First-principles data

Compound & Space group & Case & Functional & Remark & Result \\
\hline
surface step CH$_2$C(O)CHCC(C)CC* + O* → CHC(O)CHCC(C)CC* + OH* on the (10-11) face of ruthenium & - & - & optB88-vdW//rev-vdW-DF2 & the same calculation in rev-vdW-DF2 missed its lab check & activation energy E$_a$ (reference: reactants adsorbed separately) 1.25 eV \\
hydroxylated α-quartz SiO$_2$(0001) (9.7 geminal silanols/nm²) & - & etch step (*O)2SiF2 + H2O(g) + H2O(g) → (*O)SiF2(OH) + *OH + H2O(g) (H2O breaking the Si-O back bond, with a second H2O as the proton's relay), A$_{cell}$ = 1.44 nm² & HSE06-D3(BJ)//r2SCAN+rVV10 & - & position of the slab's lowest empty electronic level after the step and loss of any gaseous product (vacuum level set to zero) -1.65 eV \\
gaseous MoI4 & - & name: molybdenum tetraiodide & ωB97X-D3(BJ) & - & zero-point energy correction 0.081 eV; ω$_{min}$ (harmonic) 45 1/cm; highest vibrational frequency in the harmonic approximation 292 1/cm \\
gas-phase dissociation GaBr3(NCMe)⁻ (in loosely held pieces) → GaBr2(NCMe)⁻ (as loosely held pieces) + Br & - & NCMe: acetonitrile & ωB97M-V//ωB97X-D3(BJ) & not checked against measurements & D(0 K) 2.24 eV \\
amorphous Ga-Zn oxide (Ga:Zn = 5:1) & - & O atom (neighbours Ga at 1.84 Å (which has 4 O), Ga at 1.91 Å (3 O), Ga at 1.96 Å (5 O); 3.35 Å from the defect) at an O vacancy holding one H (charge -1; as H on metal; the missing O was bonded to 3 Ga; nearest metals Ga at 1.6 Å, Ga at 1.8 Å, Ga at 2.1 Å, Ga at 3.4 Å and Ga at 3.4 Å) & LAK on r2SCAN geometries & such values missed their lab check; a learned potential made the glass; metals trap two of the electrons, and in HSE06 such forms are almost never as stable as charge +1 & C_Q (e²qQ/h) of ¹⁷O 4.83 MHz; asymmetry parameter η of the electric field gradient tensor 0.32 \\
Ag adatom on a free-standing 1H-TaS$_2$ monolayer containing a single top-layer S vacancy & - & - & RPBE on rev-vdW-DF2 geometries & the same calculation in r2SCAN+rVV10 missed its lab check & E$_{ads}$ at the most favorable site, referenced to the isolated atom, positive for binding 1.79 eV; transition-state energy for penetration relative to the free atom 1.89 eV; energy of the most strongly bound site measured from the adatom state on the pristine sheet -0.43 eV; ΔE$_{TS}$ for passing through the sheet (ref. adatom on pristine sheet) 3.24 eV \\
freestanding ZrO$_2$ membrane with (210) faces and 8 cation layers, derived from the antipolar orthorhombic Pbca polymorph & - & indexed with a = 10.1 Å, b = 5.3 Å, c = 5.1 Å, no adsorbates & r2SCAN+rVV10 & not checked against measurements & average Bader charge on the cations of cation plane 1, counting inwards from the surface (mean of the two sides) 2.59 e; average Bader charge on the cations of cation plane 2, counting inwards from the surface (mean of the two sides) 2.66 e; average Bader charge on the cations of cation plane 3, counting inwards from the surface (mean of the two sides) 2.68 e; average Bader charge on the cations of cation plane 4, counting inwards from the surface (mean of the two sides) 2.68 e \\
aqueous cleavage of the Si-N bond of Si(NHSiH3)2(OH)-NHSiH3 (a cluster model of silicon nitride) by water (helped by NH4⁺) & - & plus 3 explicit H2O, etchant conc. 1 M, proceeding associatively & B3LYP-D4/C-PCM & this method missed its lab check; ωB97M-V's Si-N barriers are far below those from measured etch rates & free energy difference at 25 °C between the two points that fix the ωB97M-V barrier (upper minus lower) 94.7 kJ mol⁻¹ \\
H-covered Si(001)-2×1, with one P atom just under the site & - & reaction GeH4(g) + H* → GeH3* + H2(g) (exchange with a surface group; the molecule's Ge atom gives one of its own H atoms to the leaving group, and takes the surface's) at a surface Si atom, 2.36 nm² cell & HSE06-D3(BJ)//r2SCAN+rVV10 & not checked against measurements; its electronic state is in doubt & ΔE$_{ads}$ before reaction (negative if bound) -0.30 eV; best-site reaction energy including product desorption, from separated reactants to separated products (best of the sites found) -0.40 eV \\
MoF$_4$* on Si-terminated t-MoSi$_2$(112) & - & - & detailed balance with unit sticking on r2SCAN+rVV10//rev-vdW-DF2 & the same calculation in rev-vdW-DF2 missed its lab check on binding energies; some starts fell apart, so it may be short-lived & log10(k$_{des}$/s⁻¹) at 200 °C -16.3; log10(k$_{des}$/s⁻¹) at 300 °C -10.3; log10(k$_{des}$/s⁻¹) at 400 °C -6.1 \\
amorphous In-Ga-Zn oxide (In:Ga:Zn = 3:1:2) & - & O atom (bonded to 3 In; 3.37 Å from the defect) at interstitial H (charge -1; as a hydroxyl; nearest metals Zn at 2.4 Å, Zn at 2.4 Å, Zn at 2.5 Å, In at 2.8 Å and In at 2.9 Å) & r2SCAN & such values missed their lab check; a learned potential made the glass; metals trap two of the electrons, and in HSE06 such forms are almost never as stable as charge +1 & C_Q (e²qQ/h) of ¹⁷O 4.51 MHz; asymmetry parameter η of the electric field gradient tensor 0.28 \\
Si-N bond scission by aqueous H$_3$PO$_4$ in Si(OH)$_3$-N(SiH$_3$)$_2$ (a model cluster for Si3N4) & - & plus 3 explicit H2O, etchant conc. 1 M, proceeding associatively & ωB97M-V/C-PCM//B3LYP-D4 & this method missed its lab check; ωB97M-V's Si-N barriers are far below those from measured etch rates & maximum Gibbs energy rise from the reactants or any minimum to a later transition state at 25 °C 70.2 kJ mol⁻¹; decadic logarithm of the Eyring–Polanyi rate per bond in s⁻¹ at 25 °C with etchant at 1 mol dm⁻³ 0.5 \\
gas-phase dissociation TiF2(NMe2)2 → TiF2(NMe2) + NMe2 & - & - & r2SCAN-D4//ωB97X-D3(BJ) & not checked against measurements & bond dissociation energy D_0 3.18 eV \\
InGaZnO$_4$ in a low-density amorphous state at 4.75 g/cm³ & - & In atom (neighbours O at 2.01, 2.05, 2.10, 2.14 and 2.49 Å; nearest metal Zn at 2.91 Å; 2.79 Å from the defect) at interstitial H (charge 0; as H on metal; nearest metals In at 2.3 Å, In at 2.5 Å, In at 2.6 Å, Ga at 2.7 Å and In at 2.8 Å) & r2SCAN & a learned potential made the glass; the structure isn't a minimum in HSE06; this method's Ga and In couplings were 30 to 70% too small in two measured radicals; the isotropic part lacks core polarization; this form is never the stable one in HSE06 & Fermi contact term for ¹¹⁵In -56.1 MHz; weakest principal hyperfine coupling to the indium-115 nucleus -54.6 MHz; middle eigenvalue of the In-115 hyperfine matrix (ordered by magnitude) -56.2 MHz; ¹¹⁵In A-tensor principal value (largest by absolute value) -57.5 MHz \\
the aqueous cleavage of the Si-Sn bond of SiH2(OH)-SnH3 (a cluster model of SiGeSn) by HF2⁻ & - & 3 further explicit waters, etchant at 1 mol/L, direct path with no adduct & LC-ωPBE-D3(BJ)/SMD//B3LYP-D4 & this method missed its lab check & ΔG(TS4) vs. separated reactants (2 H transfers, 25 °C) 27.3 kJ mol⁻¹; Gibbs free energy change from the separated reactants to the product complex at 25 °C -78.5 kJ mol⁻¹ \\
the reaction SiH2F* → SiH2* + F* on Si-terminated CoSi2(111) & - & - & RPBE//rev-vdW-DF2 & not checked against measurements & energy change of the surface reaction, each species adsorbed on its own 0.15 eV \\
gas-phase reaction [NiI2]2 → 2 NiI2 & - & - & r2SCAN-D4//PBE0-D3(BJ) & not checked against measurements; a ground state's spin is unsure & dissociation enthalpy at 298 K 130.8 kJ mol⁻¹ \\
NH adsorbed on Si-terminated PtSi(011) (axes b < a < c) & - & - & rev-vdW-DF2 & the surface itself rearranges & Bader net charge Q$_{ads}$ -1.42 e; Δφ on adsorption at 1.58 nm² per adsorbate -0.29 eV; harmonic ν$_{max}$ of the adsorbate 3463 1/cm \\
WC & P-6m2 & free-standing 0.6 nm diameter [2-1-10] nanowire, 8 atoms per repeat, as W4C4, 300 K, current along the wire & PBEsol on rescaled r2SCAN geometries & not checked against measurements & ballistic quantum conductance at ΔE$_F$ = -0.2 eV 3.56 G₀; ballistic quantum conductance at ΔE$_F$ = -0.1 eV 5.03 G₀; ballistic quantum conductance at ΔE$_F$ = +0.1 eV 2.79 G₀; ballistic quantum conductance at ΔE$_F$ = +0.2 eV 3.84 G₀ \\
Al(Me-amd)(CH3) adsorbed on Al-terminated θ-CuAl2(001) precovered with 8.2 N per nm² & - & 1.46 nm² cell, Me-amd: N,N'-dimethylacetamidinate & rev-vdW-DF2 & this method missed its lab check on clean surfaces; the surface itself rearranges; the search may have missed a lower arrangement of the layer; may include a further rebuilding of the surface; it binds differently on the clean surface & coverage-induced change in adsorption energy from the clean surface (positive if weaker) -0.82 eV \\
clean (110) facet of W & - & reaction C4H10N* → C4H9* + HN* at a full inhibitor layer of butylamine (bound by BuNH2 → C4H10N* + ½ H2; 6.1 per nm²), in-plane cell area 1.48 nm² & rev-vdW-DF2//r2SCAN+rVV10 & r2SCAN+rVV10 missed its lab check on layers' densities and losses & activation energy 1.40 eV \\
bond scission of adsorbed CH2C(O)CCHCHC that gives CHC(O)CCHCHC* and H* on rhodium (211) & - & - & r2SCAN+rVV10//rev-vdW-DF2 & not checked against measurements; the slab's lower magnetic state isn't used & energy change of the surface reaction, each species adsorbed on its own -0.12 eV \\
reaction Al(CH3)(Cp)* → Al(Cp)* + CH3* on Al-terminated RuAl(100) & - & - & harmonic transition-state theory on rev-vdW-DF2 & this method missed its lab check on barriers; the saddle has no imaginary mode on a rigid slab & log₁₀ of the forward rate constant k$_f$ (s⁻¹) at 200 °C 6.7; log₁₀ of the forward rate constant k$_f$ (s⁻¹) at 300 °C 7.9; log₁₀ of the forward rate constant k$_f$ (s⁻¹) at 400 °C 8.7; log₁₀(k_−1/s⁻¹), reverse step, per site with θ = 1 for each reacting adsorbate, T = 300 °C 10.3 \\
fcc Cu (bottom) / fcc Ir (top) interface on (001) planes & - & bottom-to-top order, 10:9 surface-cell match, maximum strain 1%, 18° twist between close-packed rows of successive crystals & PBEsol + spin-orbit coupling + Landauer transport & the same calculation in r2SCAN missed its lab check; an idealized interface & ASR (area-specific resistance) 0.880 fΩ m²; average reflection probability R for electrons incident from the lower Cu side 42.9 %; 1 − T̄ for electrons incident from the upper Ir (T̄ = mean transmission probability) 67.7 %; conductance per area from the Landauer formula 0.6288 ×10¹⁵ S/m² \\